Simulation summary

When C₆H₇ClO₃ (Pnma) is calculated with r2SCAN+rVV10, the nearest-neighbour bond length d(H–O) is 0.99 angstrom, the nearest-neighbour bond length d(C–H) is 1.08 angstrom, the nearest-neighbour bond length d(C–O) is 1.31 angstrom and the nearest-neighbour bond length d(H–Cl) is 1.88 angstrom.

When Cu5 Pd1 Pt6 (P2/m) is calculated with r²SCAN, the nearest-neighbour bond length d(Pt–Cu) is 2.63 angstrom and the nearest-neighbour bond length d(Pd–Pt) is 2.69 angstrom.

When As2 Y3 (P3̄m1) is calculated with r2SCAN+rVV10, the nearest-neighbour bond length d(Y–As) is 2.81 angstrom.

When Er2 Rh3 Si1 (R3̄m) is calculated with r²SCAN, the nearest-neighbour bond length d(Rh–Si) is 2.49 angstrom and the nearest-neighbour bond length d(Er–Rh) is 2.82 angstrom.

When GdURu2 (P4/mmm) is calculated with r²SCAN, the nearest-neighbour bond length d(U–Ru) is 2.80 angstrom and the nearest-neighbour bond length d(Gd–Ru) is 3.12 angstrom.

We ran r²SCAN on Co2 Hf5 Pd1 Zr2 (P4/mbm) and found that its nearest-neighbour bond length d(Hf–Co) is 2.52 angstrom, its nearest-neighbour bond length d(Hf–Pd) is 2.86 angstrom and its nearest-neighbour bond length d(Zr–Co) is 2.96 angstrom.

We ran r2SCAN+rVV10 on alpha-N₂O₄ and found that its nearest-neighbour bond length d(N–O) is 1.19 angstrom.

When Ga5 Mg5 Pd2 (C2/m) is calculated with r²SCAN, the NN Ga–Ga separation is 2.52 angstrom, the nearest-neighbour bond length d(Pd–Ga) is 2.53 angstrom and the nearest-neighbour bond length d(Mg–Pd) is 2.72 angstrom.

When Fe1 Pt4 Zn3 (Pmma) is calculated with r²SCAN, the nearest-neighbour bond length d(Pt–Zn) is 2.65 angstrom and the nearest-neighbour bond length d(Fe–Pt) is 2.66 angstrom.

When Ra2Al2O5 (Ima2) is calculated with r²SCAN, the nearest-neighbour bond length d(Al–O) is 1.78 angstrom and the nearest-neighbour bond length d(Ra–O) is 2.73 angstrom.

When Co1 Cu1 Ga1 Mn1 (F4̄3m) is calculated with r²SCAN, the nearest-neighbour bond length d(Co–Ga) is 2.54 angstrom, the nearest-neighbour bond length d(Mn–Co) is 2.54 angstrom and the nearest-neighbour bond length d(Mn–Cu) is 2.54 angstrom.

When B2 O6 Sr1 V1 (P1̄) is calculated with r2SCAN+U, the nearest-neighbour bond length d(B–O) is 1.36 angstrom, the nearest-neighbour bond length d(V–O) is 1.88 angstrom and the nearest-neighbour bond length d(Sr–O) is 2.55 angstrom.

We ran r2SCAN+U on Co6 O24 P7 (P2₁/m) and found that its nearest-neighbour bond length d(P–O) is 1.49 angstrom and its nearest-neighbour bond length d(Co–O) is 1.97 angstrom.

When As1 Pt1 Sr1 (P6̄m2) is calculated with r²SCAN, the nearest-neighbour bond length d(Pt–As) is 2.46 angstrom and the nearest-neighbour bond length d(Sr–Pt) is 3.34 angstrom.

We ran r²SCAN on Au1 Ir3 Y4 (P4/mmm) and found that its nearest-neighbour bond length d(Y–Ir) is 2.97 angstrom and its nearest-neighbour bond length d(Y–Au) is 3.02 angstrom.

We ran r2SCAN+rVV10 on Sb1 Se3 Te1 (P2₁/m) and found that its nearest-neighbour bond length d(Sb–Se) is 2.56 angstrom and its nearest-neighbour bond length d(Te–Se) is 2.60 angstrom.

We ran r²SCAN on O4 Ti1 Zr1 (P1) and found that its nearest-neighbour bond length d(Ti–O) is 1.82 angstrom and its nearest-neighbour bond length d(Zr–O) is 2.01 angstrom.

We ran r²SCAN on C2 Hf1 Se2 Ti3 (P3m1) and found that its nearest-neighbour bond length d(Ti–C) is 2.19 angstrom, its nearest-neighbour bond length d(Hf–C) is 2.26 angstrom and its nearest-neighbour bond length d(Ti–Se) is 2.63 angstrom.

When Al3 Ba2 F1 O6 (P1̄) is calculated with r²SCAN, the nearest-neighbour bond length d(Al–O) is 1.75 angstrom, the nearest-neighbour bond length d(Ba–F) is 2.53 angstrom and the nearest-neighbour bond length d(Ba–O) is 2.67 angstrom.

When Zn2InSb2 (P-3m1) is calculated with r2SCAN+rVV10, the nearest-neighbour bond length d(Zn–Sb) is 2.73 angstrom and the nearest-neighbour bond length d(In–Sb) is 3.11 angstrom.

We ran r²SCAN on Au2 Bi1 Ho5 (I4/mcm) and found that its nearest-neighbour bond length d(Ho–Au) is 2.98 angstrom and its nearest-neighbour bond length d(Ho–Bi) is 3.25 angstrom.

We ran r²SCAN on Al3 Ga1 Ir2 Sc2 (Cm) and found that its nearest-neighbour bond length d(Ir–Al) is 2.49 angstrom, its nearest-neighbour bond length d(Ir–Ga) is 2.55 angstrom and its nearest-neighbour bond length d(Sc–Ir) is 2.69 angstrom.

When Bi1 Rb6 Sb1 (P6̄m2) is calculated with r2SCAN+rVV10, the nearest-neighbour bond length d(Rb–Bi) is 3.67 angstrom, the nearest-neighbour bond length d(Rb–Sb) is 3.67 angstrom and the NN Rb–Rb separation is 3.69 angstrom.

When LaRhIrSnP (P4/nmm) is calculated with r²SCAN, the nearest-neighbour bond length d(Rh–P) is 2.39 angstrom, the nearest-neighbour bond length d(Ir–Sn) is 2.63 angstrom and the nearest-neighbour bond length d(La–P) is 3.17 angstrom.

We ran r2SCAN+rVV10 on Am1 S3 (P2₁/m) and found that its NN S–S separation is 2.01 angstrom and its nearest-neighbour bond length d(Am–S) is 2.75 angstrom.

When Ag1 F5 Ru1 (C2/c) is calculated with r²SCAN, the nearest-neighbour bond length d(Ru–F) is 1.87 angstrom and the nearest-neighbour bond length d(Ag–F) is 2.38 angstrom.

We ran r²SCAN on Ni1 Ru1 Si2 (P2₁) and found that its nearest-neighbour bond length d(Ni–Si) is 2.35 angstrom and its nearest-neighbour bond length d(Ru–Si) is 2.37 angstrom.

When As2 H1 Li1 Sr3 (Pnma) is calculated with r²SCAN, the nearest-neighbour bond length d(Li–H) is 2.09 angstrom, the nearest-neighbour bond length d(Sr–H) is 2.49 angstrom and the nearest-neighbour bond length d(Li–As) is 2.63 angstrom.

When Cu2 Hf2 Zn15 (R3̄m) is calculated with r²SCAN, the NN Zn–Zn separation is 2.45 angstrom, the NN Cu–Cu separation is 2.61 angstrom and the nearest-neighbour bond length d(Hf–Cu) is 2.93 angstrom.

We ran r²SCAN on B2 Mo2 Ni1 (P4/mbm) and found that its NN B–B separation is 1.80 angstrom, its nearest-neighbour bond length d(Ni–B) is 2.29 angstrom and its nearest-neighbour bond length d(Mo–B) is 2.32 angstrom.

We ran r2SCAN+rVV10 on Ag2 Ba1 Pa2 S7 (I4/mmm) and found that its nearest-neighbour bond length d(Pa–S) is 2.53 angstrom, its nearest-neighbour bond length d(Ag–S) is 2.65 angstrom and its nearest-neighbour bond length d(Ba–S) is 3.48 angstrom.

We ran r²SCAN on SrGa (Cmcm) and found that its NN Ga–Ga separation is 2.59 angstrom and its nearest-neighbour bond length d(Sr–Ga) is 3.36 angstrom.